* CoSn2Si2 (space group C2/m): HSE06 hybrid DFT (remark: doubtful: it includes the strain energy of another functional's geometry) ΔHf 0.24 eV/atom